{"formula": "clean β-Si₃N₄(0001) surface", "case": "N atom (bonded to 2 C and Sn; N-C 1.37 to 1.46 Å, N-Sn 2.10 Å) of intact adsorbed Sn(NMe2)4, adsorbate coverage of 0.67 per nm²", "xc": "PBEsol ΔSCF on r2SCAN+rVV10 geometries", "remark": "its lab check passed, but had no case like this; the surface is metastable, as it has a lower form", "core-level N 1s binding energy (from the vacuum level of the adsorbate-free surface, calibrated to one measured line) [eV]": 404.67, "core-level N 1s binding-energy shift (relative to the substrate's own line) [eV]": 1.85}
{"formula": "amorphous Al2O3 with 7.2 OH per nm²", "case": "N atom (bonded to 2 C and Si) of intact adsorbed SiH2(NEt2)2, coverage 0.45 per nm²", "xc": "HSE06 ΔSCF on r2SCAN+rVV10 geometries", "remark": "its lab check passed, but had no case like this; one small patch, and a learned potential made the glass; the surface is metastable, as it has a lower form", "core-level N 1s binding energy (from the vacuum level of the adsorbate-free surface, calibrated to one measured line) [eV]": 403.80}
{"formula": "distorted cubic TaN(100) without adsorbates", "case": "surface N atom (bonded to 5 Ta, and to Ru of the adsorbate; 0.8 Å below the adsorbate-free surface's top heavy atom) beside intact adsorbed RuO4, adsorbate coverage of 0.65 per nm²", "xc": "r2SCAN ΔSCF on r2SCAN+rVV10 geometries", "remark": "its lab check passed, but had no case like this; the thin slab distorts; the surface is metastable, as it has a lower form; partly dissociated, with a bond stretched by over 18%; may be in another magnetic state; the slab is probably too thin, so it may be 0.4 eV off; a bond of the surface opens", "core-level N 1s binding energy (from the Fermi level, calibrated to one measured line) [eV]": 397.46, "core-level N 1s binding-energy shift (relative to the substrate's own line) [eV]": -0.97, "initial-state part of the N 1s shift (relative to the substrate's own line) [eV]": -1.04, "final-state (screening) part of the N 1s shift (relative to the substrate's own line) [eV]": 0.07}
{"formula": "bare GaN(10-10)", "case": "surface N atom (bonded to 3 Ga, and to Si of the adsorbate; 0.1 Å above the adsorbate-free surface's top heavy atom) beside reacted SiH2I2 (split into H2ISi (on Ga and N) and I (on Ga)), coverage 1.01 per nm²", "xc": "PBEsol ΔSCF on r2SCAN+rVV10 geometries", "remark": "its lab check passed, but had no case like this; other products may be lower", "core-level N 1s binding energy (from the vacuum level of the adsorbate-free surface, calibrated to one measured line) [eV]": 402.82, "core-level N 1s binding-energy shift (relative to the substrate's own line) [eV]": 0.74}